According to SevenNet-l3i5+D3(BJ) (machine-learned potential), HgGaAlTeS2Se in P1, No. 1 has a shear modulus (Hill average) of 15.86 GPa, a Young's modulus (Hill average) of 41.77 GPa, a highest zone-centre vibration of the computed cell of 431.2 cm⁻¹, an energy of mixing from HgGaAlS3Se and HgGaAlTe3Se in the P1 structure of 13.21 meV/atom, a Poisson's ratio (Hill average) of 0.317 and a longitudinal speed of sound in a polycrystal of 3.348 km/s.